First-principles data

F1 Fe1 Na1 O4 S1 (No. 2) was studied in GW (G0W0 from r2SCAN), where its calculated occupied-unoccupied gap equals 4.991 eV.

Hafnium substituting for molybdenum (Hf_{Mo}) in wolframite-type magnesium molybdate (No. 13) (1 of 4 replaced) was studied in DD-r2SCANH, where its calculated occupied-unoccupied gap equals 2.747 eV, its total magnetic moment per cell equals 2 μ_B and its highest spin moment of any atom equals 0.824 μ_B.

Within PBEsol+D3, bismuth substituting for tellurium (Bi_{Te}) (site 4 of 4) in Cd5 Hg1 S2 Te4 (No. 156) (1 of 12 replaced) is found to have a calculated occupied-unoccupied gap of 0.000 eV.

Within rev-vdW-DF2, indium substituting for tantalum (In_{Ta}) in TaAs (tantalum arsenide) (No. 109) (1 of 18 replaced) is found to have a calculated occupied-unoccupied gap of 0.000 eV.

Within HSEsol, a neutral Si vacancy (site 8 of 11) in SnSi11 (Pm) (24-atom cell) is found to have a calculated occupied-unoccupied gap of 0.000 eV.

Within r2SCAN meta-GGA, the neutral gold vacancy (V_{Au}) in NaAuS (sodium gold sulfide) (No. 194) (simulation box of 24 atoms) is found to have a calculated occupied-unoccupied gap of 0.000 eV.

In substituting for Tl in Na2AgTlF6 (R3) (1 in 4) was studied in mBEEF, where its calculated occupied-unoccupied gap equals 1.454 eV.

Palladium substituting for magnesium (Pd_{Mg}) in MgO (magnesium oxide) (1 of 27 replaced) was studied in GGA-PBEsol, where its calculated occupied-unoccupied gap equals 0.871 eV.

Antimony substituting for sulfur (Sb_{S}) (site 2 of 2) in 4H-zinc sulfide (1 of 16 replaced) was studied in DD-r2SCANH, where its calculated occupied-unoccupied gap equals 0.000 eV.

Within GGA-PBEsol, iodine substituting for selenium (I_{Se}) in MgHg3Se4 (magnesium mercury selenide) (No. 215) (1 of 16 replaced) is found to have a calculated occupied-unoccupied gap of 0.000 eV.

Within HSE06 hybrid DFT, intermetallic SrLaIn (No. 194) is found to have a calculated occupied-unoccupied gap of 0.000 eV.

Palladium substituting for silicon (Pd_{Si}) in chalcopyrite cadmium silicon arsenide (No. 122) (1 of 8 replaced) was studied in optB88-vdW, where its calculated occupied-unoccupied gap equals 0.000 eV.

Within HSE06+D3(BJ), bromine substituting for selenium (Br_{Se}) (site 2 of 4) in InGaSe2 (indium gallium selenide) (No. 187) (1 of 24 replaced) is found to have a calculated occupied-unoccupied gap of 0.000 eV.

Within HSE06 hybrid DFT, erbium substituting for lutetium (Er_{Lu}) (site 1 of 4) in Sr3Lu4O9 (strontium lutetium oxide) (No. 146) (1 of 8 replaced) is found to have a calculated occupied-unoccupied gap of 5.058 eV, a total magnetic moment per cell of 3 μ_B and a highest spin moment of any atom of 2.958 μ_B.

C substituting for N (site 1 of 4) in In4Ga3N7 (I-4m2) (14.3% C) was studied in HSE06 hybrid DFT, where its calculated occupied-unoccupied gap equals 0.000 eV.

Antimony substituting for sulfur (Sb_{S}) (5-fold site) in BaLaAgS3 (barium lanthanum silver sulfide) (No. 63) (1 of 18 replaced) was studied in r2SCAN meta-GGA, where its calculated occupied-unoccupied gap equals 0.000 eV.

Hydrogen substituting for oxygen (H_{O}) in Sr4IrO6 (strontium iridium oxide) (No. 167) (1 of 24 replaced) was studied in PBE0, where its calculated occupied-unoccupied gap equals 2.115 eV, its total magnetic moment per cell equals 3 μ_B and its highest spin moment of any atom equals 0.582 μ_B.

Lead substituting for aluminum (Pb_{Al}) in Y2InAlN4 (yttrium indium aluminum nitride) (No. 6) (1 of 4 replaced) was studied in DD-r2SCANH, where its calculated occupied-unoccupied gap equals 0.805 eV, its total magnetic moment per cell equals 1 μ_B and its highest spin moment of any atom equals 0.281 μ_B.

Within HSE06 hybrid DFT, Sb substituting for Ge (site 6 of 8) in Ge8S3SeTe4 (Cm) (12.5% Sb) is found to have a calculated occupied-unoccupied gap of 0.000 eV and a calculated maximum gap around the Fermi energy of 0.238 eV.

Within HSE06 hybrid DFT, a neutral P vacancy (site 3 of 3) in Ga2Al2P3As (Pm) (32-atom cell) is found to have a calculated occupied-unoccupied gap of 0.000 eV.

Within GGA-PBEsol, bromine substituting for oxygen (Br_{O}) in tetragonal zircon bismuth vanadate (No. 141) (1 of 24 replaced) is found to have a calculated occupied-unoccupied gap of 0.285 eV.

Within AM05, arsenic substituting for oxygen (As_{O}) (next to 2 Mo and 1 Zn) in Zn2Mo3O8 (zinc molybdenum oxide) (No. 186) (1 of 16 replaced) is found to have a calculated occupied-unoccupied gap of 0.000 eV.

Within DD-RSH-CAM, neutral interstitial phosphorus (P_{i}) in Cs1 O8 P2 Ta1 (No. 12) (simulation box of 48 atoms) is found to have a calculated occupied-unoccupied gap of 3.960 eV, a total magnetic moment per cell of 1 μ_B and a highest spin moment of any atom of 0.250 μ_B.

Iodine substituting for bromine (I_{Br}) in Cs2TlTiBr6 (cesium thallium titanium bromide) (No. 139) (1 of 18 replaced) was studied in HSE06 hybrid DFT, where its calculated occupied-unoccupied gap equals 2.445 eV, its total magnetic moment per cell equals 3 μ_B and its highest spin moment of any atom equals 0.901 μ_B.